ωB97M-V//r2SCAN+rVV10 with a CCSD(T) cluster correction predicts that the reaction O-H* + benzaldehyde → O-(benzaldehyde·H)* on methylated amorphous SiO2 with 2.8 × 10¹⁴ Si-CH3/cm² and 1.4 × 10¹⁴ OH/cm² (SiOCH model) (cell footprint 1.45 nm²) (remark: not checked against measurements; one patch of a glass that a learned potential made; the slab may have a lower form) has a reaction energy (from the separated reactants to the adsorbed products) of -0.64 eV.

r2SCAN+rVV10//rev-vdW-DF2 gives the elementary step HCOOH* → HCOO* + H* on Mo(110) precovered with 2.3 cyclopentadienyl groups per nm² (1.75 nm² of surface per periodic cell) (remark: not checked against measurements) a reaction energy (each species adsorbed separately) of -1.43 eV.

r2SCAN+rVV10//rev-vdW-DF2 predicts that *CH3C(C)CHCCH3 → *CH3C(C)CHCCH2 + *H over Ru(0001) (remark: not checked against measurements) has a reaction energy (each species adsorbed separately) of -0.30 eV.

RPBE//rev-vdW-DF2 gives SiF(a) + H(a) → HF(a) + Si(a) on Rh(111) (remark: not checked against measurements) a reaction energy (each species adsorbed separately) of 1.85 eV.

rev-vdW-DF2 predicts that the reaction Me-amd* → CH3CNCH3* + CH3N* on Si-terminated MnP-type RhSi(011) (axes b < a < c) (Me-amd: N,N'-dimethylacetamidinate) (remark: not checked against measurements) has a reaction energy (each species adsorbed separately) of 0.93 eV.

optB88-vdW//r2SCAN+rVV10 gives the reaction C11H19O2* + H* → Hthd at a full inhibitor layer of 2,2,6,6-tetramethyl-3,5-heptanedione (enol) (bound by Hthd + OH* → C11H19O2* + H2O; 1.8 per nm²) on a-Al2O3 with an OH site density of 7.2 sites/nm² (cell footprint 1.11 nm²) (remark: r2SCAN+rVV10 missed its lab check on layers' densities and losses; one patch of a glass that a learned potential made; the slab has a lower form) a reaction energy (to the adsorbed products) of 1.31 eV, a reaction energy (to the separated products) of 3.20 eV and a desorption energy of the gaseous product of 1.90 eV.

optB88-vdW//r2SCAN+rVV10 predicts that the reaction C4H10O3P* + H2 → BuPO3H2 + H* at a full inhibitor layer of butylphosphonic acid (bound by BuPO3H2 → PC4H10O3* + ½ H2; 5.4 per nm²) on bare Cu(111) slab (cell footprint 1.48 nm²) (remark: r2SCAN+rVV10 missed its lab check on layers' densities and losses) has a reaction energy (from the separated reactants to the adsorbed products) of -0.15 eV, a reaction energy (from the separated reactants to the separated products) of 1.69 eV and a desorption energy of the gaseous product of 1.85 eV.

RPBE//rev-vdW-DF2 gives AlCl2I* → AlCl2* + I* on Al/Ir-terminated IrAl(110) (remark: this method puts whole depositions too far uphill) a reaction energy (each species adsorbed separately) of -0.32 eV.

rev-vdW-DF2 gives dissociation of adsorbed SiClI2 into SiI2* and Cl* on Si-terminated t-WSi2(112) (tetragonal) (remark: not checked against measurements; a pose with a barely broken bond is lower) a reaction energy (each species adsorbed separately) of -0.52 eV.

RPBE//rev-vdW-DF2 predicts that dissociation of adsorbed SiH3N(CH3)2 into SiH2N(CH3)2* and H* on Si-terminated TaSi2(10-12) (remark: not checked against measurements) has a reaction energy (each species adsorbed separately) of -0.45 eV.

rev-vdW-DF2//r2SCAN+rVV10 predicts that the reaction BH3(g) → BH2* + H* (dissociative adsorption; BH2 goes to the C atom and H to the Si atom) at the two atoms of one dimer (bare Si and bare C) on bare Si(001)-2×1 surface (cell cross-section 2.36 nm² parallel to the surface) (remark: not checked against measurements) has a reaction energy (from the separated reactants to the product) of -2.44 eV.

RPBE//r2SCAN+rVV10 gives the reaction GeH4(g) → GeH3* + H* (dissociative adsorption; GeH3 goes to the Si atom and H to the Ge atom) at two bonded surface atoms (bare Si and bare Ge) on Si(110) surface with all other surface sites capped by H (cell cross-section 1.25 nm² parallel to the surface) (remark: not checked against measurements; one fragment hasn't reached its own site; other bonds change too) a reaction energy (from the separated reactants to the product) of -0.10 eV.

r2SCAN+rVV10//rev-vdW-DF2 predicts that the reaction Al(C2H5)3F* + RuF4* → Al(C2H5)2F* + Ru(C2H5)F4* on the Al-terminated RuAl(100) surface (remark: this method puts whole depositions too far uphill) has a reaction energy (each species adsorbed separately) of -0.32 eV.

optB88-vdW//rev-vdW-DF2 gives the reaction AlHCl* → AlH* + Cl* on Ni(111) (remark: this method puts whole depositions too far uphill) a reaction energy (each species adsorbed separately) of -0.15 eV.

r2SCAN+rVV10//rev-vdW-DF2 predicts that the reaction HI* + O* → OH* + I* on Al-terminated γ-TiAl(110) (remark: not checked against measurements; the slab's lower magnetic state isn't used) has a reaction energy (each species adsorbed separately) of -0.48 eV.

rev-vdW-DF2//r2SCAN+rVV10 predicts that the reaction WCl5 → WCl4* + Cl* at a full inhibitor layer of (dimethylamino)trimethylsilane (bound by SiMe3(NMe2) → SiC5H14N* + ½ H2; 2.0 per nm²) on bare W(110) slab (cell footprint 1.48 nm²) (remark: not checked against measurements; other bonds change too; the inhibitors move aside, over an unknown barrier) has a reaction energy (from the separated reactants to the adsorbed products) of -4.70 eV.

optB88-vdW//rev-vdW-DF2 gives the formation of TiBr3* and HBr* from TiBr4* and H* on the silicon-terminated TiSi(210) surface (indexed with b < c < a) (remark: this method puts whole depositions too far uphill) a reaction energy (each species adsorbed separately) of 1.02 eV.

r2SCAN+rVV10 gives the etch step *AgBr + *Br → AgBr2(g) (the Ag is an adatom, and takes Br from the terrace) on Ag(111) whose terrace holds 3.5 Br atoms per nm² (simulation cell with a 1.15 nm² cross-section parallel to the surface) (remark: not checked against measurements; another form of the site takes a further ligand with no barrier; the open-shell product is less sure) a reaction energy (to the separated products) of 3.61 eV.

RPBE//rev-vdW-DF2 predicts that CH3CC* → CH2CC* + H* on Co/Si-terminated CoSi(100) (remark: not checked against measurements) has a reaction energy (each species adsorbed separately) of 0.86 eV.

optB88-vdW//rev-vdW-DF2 predicts that the reaction Mo((CH3)3CN)2* → Mo(CH3C(CH2)(CH3)N)((CH3)3CN)* + H* on Si-terminated Mo3Si(110) (remark: this method puts whole depositions too far uphill) has a reaction energy (each species adsorbed separately) of 0.67 eV.

optB88-vdW//rev-vdW-DF2 gives the reaction CH3CHCH* → CH3CCH* + H* on Co(0001) (remark: not checked against measurements) a reaction energy (each species adsorbed separately) of -0.65 eV.

RPBE//rev-vdW-DF2 predicts that CH2* → CH* + H* on N/Ti-terminated TiN(100) (remark: not checked against measurements) has a reaction energy (each species adsorbed separately) of 0.76 eV.

rev-vdW-DF2 predicts that the reaction Mo(NH)(OH)* → Mo(H2O)N* on Mo/N-terminated β-Mo2N(001) (remark: this method puts whole depositions too far uphill) has a reaction energy (each species adsorbed separately) of 1.48 eV.

r2SCAN+rVV10//rev-vdW-DF2 predicts that I atom transfer from adsorbed SiCl2I2 to the Si-terminated C54-TiSi2(111) surface, leaving SiCl2I* (remark: not checked against measurements) has a reaction energy (each species adsorbed separately) of -1.11 eV.